Calculated properties

H/Si(100)-(2×1) (1 H per dimer atom, then H → Br at 1.7 nm⁻²), recoil ejection of Br from the surface, individual trajectory of bromine recoiling perpendicularly outward from the very top of the slab, initial kinetic energy 4.947 eV, 1 Br–Si bond to the surface, 0 K, 1.18 nm² cell; r2SCAN molecular dynamics; force pulling the Br atom back toward the surface at 16.19 fs 2.17 eV/Å; force pulling the Br atom back toward the surface at 33.79 fs 2.14 eV/Å; force pulling the Br atom back toward the surface at 53.59 fs 1.88 eV/Å; force pulling the Br atom back toward the surface at 77.79 fs 1.42 eV/Å; force pulling the Br atom back toward the surface at 110.79 fs 0.52 eV/Å
a-InGaZnO4 model prepared by cooling at 270 K/ps, In atom (with a share of the trapped electrons; neighbours O at 2.12, 2.15, 2.26 and 2.54 Å; nearest metal Zn at 2.72 Å; 1.92 Å from the defect) at an O vacancy (charge 0; the missing O was bonded to 2 In and 1 Zn; nearest metals Zn at 1.7 Å, In at 1.9 Å, In at 2.4 Å, Zn at 2.9 Å and Zn at 3.1 Å); r2SCAN ΔSCF (remark: not checked against measurements; a learned potential made the glass); In 3d XPS binding energy shift vs. the mean over In atoms in the defect-free film -0.45 eV